{"formula": "BaSr2GaO4F", "sg": "I4/mcm, #140", "case": "H interstitial, at the chemical potential limit most favorable to the defect", "xc": "r2SCAN with HSE06 band edges", "energy of formation for net charge +1 with the electron chemical potential at the VBM [eV]": -2.02, "energy of formation for net charge -1 with the electron chemical potential at the VBM [eV]": 6.24}
{"formula": "GeSb2Te4", "sg": "R3m, #160", "case": "Ga at the Ge position, at the chemical potential limit most favorable to the defect", "xc": "r2SCAN+rVV10 with HSE06 band edges", "remark": "further charges may be stable", "energy of formation for net charge +1 with the electron chemical potential at the VBM [eV]": 0.46, "energy of formation for net charge 0 with the electron chemical potential at the VBM [eV]": 0.53, "energy of formation for net charge -1 with the electron chemical potential at the VBM [eV]": 0.53}
{"formula": "RhGeTe3", "sg": "R-3, #148", "case": "As at the Te position, at the chemical potential limit most favorable to the defect", "xc": "r2SCAN+rVV10 with HSE06 band edges", "energy of formation for net charge 0 with the electron chemical potential at the VBM [eV]": 1.09, "energy of formation for net charge -1 with the electron chemical potential at the VBM [eV]": 1.19}
{"formula": "BaZn2(AsO4)2", "sg": "P21/c, #14", "case": "Li at the Zn position, at (0.43, 0.08, 0.72), Wyckoff 4e, for the growth condition that minimizes the defect's E_f", "xc": "r2SCAN with HSE06 band edges", "remark": "further charges may be stable", "energy of formation for net charge 0 with the electron chemical potential at the VBM [eV]": 1.57, "energy of formation for net charge -1 with the electron chemical potential at the VBM [eV]": 3.40}
{"formula": "La3BO3N2", "sg": "Pnma", "case": "interstitial H, in the growth that favours it most", "xc": "r2SCAN with HSE06 band edges", "energy of formation for net charge +1 with the electron chemical potential at the VBM [eV]": -0.95, "energy of formation for net charge -1 with the electron chemical potential at the VBM [eV]": 3.01}
{"formula": "ScWN3", "sg": "R3c, #161", "case": "W self-interstitial, μ_i fixed by the host's decomposition phases", "xc": "r2SCAN with HSE06 band edges", "remark": "further charges may be stable", "energy of formation for net charge 0 with the electron chemical potential at the VBM [eV]": 4.37}
{"formula": "Ba2LaBiO6", "sg": "C2/m, #12", "case": "F at the O position, most favourable growth environment for this defect, position 4i, (x, y, z) = (0.27, 0, 0.19)", "xc": "r2SCAN with HSE06 band edges", "remark": "further charges may be stable", "energy of formation for net charge +1 with the electron chemical potential at the VBM [eV]": -1.50}
{"formula": "ScAl7N8", "sg": "Cm, #8", "case": "N self-interstitial, at the chemical potential limit most favorable to the defect", "xc": "r2SCAN with HSE06 band edges", "energy of formation for net charge +3 with the electron chemical potential at the VBM [eV]": 1.83, "energy of formation for net charge +2 with the electron chemical potential at the VBM [eV]": 1.65, "energy of formation for net charge 0 with the electron chemical potential at the VBM [eV]": 4.75, "energy of formation for net charge -1 with the electron chemical potential at the VBM [eV]": 7.76, "energy of formation for net charge -2 with the electron chemical potential at the VBM [eV]": 13.46, "energy of formation for net charge -3 with the electron chemical potential at the VBM [eV]": 17.25}
{"formula": "DyBi2O4I", "sg": "P4/mmm, #123", "case": "O-on-I antisite defect, at the chemical potential limit most favorable to the defect", "xc": "r2SCAN with HSE06 band edges", "energy of formation for net charge +1 with the electron chemical potential at the VBM [eV]": 0.27, "energy of formation for net charge -1 with the electron chemical potential at the VBM [eV]": 1.90}
{"formula": "CdInAsS", "sg": "R3m, #160", "case": "Mg at the In position, at the chemical potential limit most favorable to the defect", "xc": "r2SCAN+rVV10 with HSE06 band edges", "energy of formation for net charge 0 with the electron chemical potential at the VBM [eV]": 1.64, "energy of formation for net charge -1 with the electron chemical potential at the VBM [eV]": 1.67}
{"formula": "tetradymite-type Bi2TeSe2", "case": "Sn at the Bi position, at the chemical potential limit most favorable to the defect", "xc": "r2SCAN+rVV10 with HSE06 band edges", "remark": "further charges may be stable", "energy of formation for net charge 0 with the electron chemical potential at the VBM [eV]": 0.34, "energy of formation for net charge -1 with the electron chemical potential at the VBM [eV]": 0.82}
{"formula": "In2Te3", "sg": "I41md, #109", "case": "H interstitial, at the chemical potential limit most favorable to the defect", "xc": "r2SCAN+rVV10 with HSE06 band edges", "energy of formation for net charge +1 with the electron chemical potential at the VBM [eV]": 0.71, "energy of formation for net charge -1 with the electron chemical potential at the VBM [eV]": 2.79}
{"formula": "BaLa2ZnS5", "sg": "I4/mcm, #140", "case": "Al at the Zn position, at the chemical potential limit most favorable to the defect", "xc": "r2SCAN with HSE06 band edges", "energy of formation for net charge +1 with the electron chemical potential at the VBM [eV]": -1.96, "energy of formation for net charge 0 with the electron chemical potential at the VBM [eV]": 0.36}
{"formula": "Ba2Sn3O8", "sg": "C2/m, #12", "case": "H interstitial, at the chemical potential limit most favorable to the defect", "xc": "r2SCAN with HSE06 band edges", "remark": "further charges may be stable", "energy of formation for net charge +1 with the electron chemical potential at the VBM [eV]": -1.97, "energy of formation for net charge -1 with the electron chemical potential at the VBM [eV]": 5.52}
{"formula": "SrZr6O2F22", "sg": "P63mc", "case": "interstitial H, in the growth that favours it most", "xc": "r2SCAN with HSE06 band edges", "remark": "The perfect crystal gains by a distortion that a defect or a carrier set off in another calculation, so it is probably unstable at 0 K, and these numbers are for the undistorted form", "energy of formation for net charge +1 with the electron chemical potential at the VBM [eV]": -3.69, "energy of formation for net charge -1 with the electron chemical potential at the VBM [eV]": 6.94}
{"formula": "AgIn2PSe2", "sg": "I-4m2, #119", "case": "vacant Ag site, at the chemical potential limit most favorable to the defect", "xc": "r2SCAN+rVV10 with HSE06 band edges", "energy of formation for net charge +1 with the electron chemical potential at the VBM [eV]": 1.50, "energy of formation for net charge 0 with the electron chemical potential at the VBM [eV]": 0.95, "energy of formation for net charge -1 with the electron chemical potential at the VBM [eV]": 1.01}